Computed values

Mo1 P2 (C2/m, no. 12) was studied in DFT (PBEsol), where its formation enthalpy equals -0.62 eV per atom.
Within hybrid DFT (HSE06), Hg1 Na2 Te1 (Fm-3m, no. 225) is found to have a formation enthalpy of -0.72 eV per atom.
Ba1 Cl6 La1 Na1 (P3, no. 143) was studied in WC, where its formation enthalpy equals -2.40 eV per atom.
Within DFT (r2SCAN), Au1 Ca2 In1 (P4/mmm, no. 123) is found to have a formation enthalpy of -0.69 eV per atom.
Within DFT (LDA), S6 Se1 Te1 Zn8 (R3m, no. 160) (remark: doubtful: it includes the strain energy of another functional's geometry) is found to have a formation enthalpy of -0.80 eV per atom.
Within DFT (r2SCAN), Al3 In1 P4 (Cm, no. 8) is found to have a formation enthalpy of -0.63 eV per atom.
Au2 Ni1 Zn1 (P4/mmm, no. 123) was studied in vdW-DF-C09, where its formation enthalpy equals -0.13 eV per atom.
Mg3 S2 Se1 Te2 Zn2 (Cm, no. 8) was studied in PET-OMat-S (machine-learned potential), where its formation enthalpy equals -0.90 eV per atom.
Within rev-vdW-DF2, F6 Ga1 Li1 Rb2 (Fm-3m, no. 225) is found to have a formation enthalpy of -2.91 eV per atom.
C1 N3 Ti3 V1 (R3m, no. 160) was studied in DFT (PBEsol), where its formation enthalpy equals -1.55 eV per atom.
Within hybrid DFT (HSE06), Ag6 In1 Sn1 (P-6m2, no. 187) is found to have a formation enthalpy of -0.05 eV per atom.
Ag6 Au2 Cu1 Sn3 (C2/m, no. 12) was studied in hybrid DFT (HSE06), where its formation enthalpy equals -0.01 eV per atom.